Simulation summary

We ran DFT (PBEsol) on Sr2CuGe (R3m, rhombohedral) and found that its mean atomic volume is 32 Å^3/atom.
When FrAu2CuTe2 (C2/m) is calculated with HISS, the calculated VBM–CBM gap is 1.8 eV.
When Hf5Au (Cmmm, orthorhombic) is calculated with PET-MAD-S 1.6 (machine-learned potential) (remark: doubtful: it relaxed to a cell whose proportions differ from the given one's by over 8%; without LO-TO splitting), the maximum zone-center phonon frequency (no LO-TO splitting) is 155 cm-1.
When Sc2Ti3N4 (P-3m1, trigonal) is calculated with HSE06 hybrid DFT (remark: doubtful: it includes the strain energy of another functional's geometry), the formation energy is -1.8 eV per atom.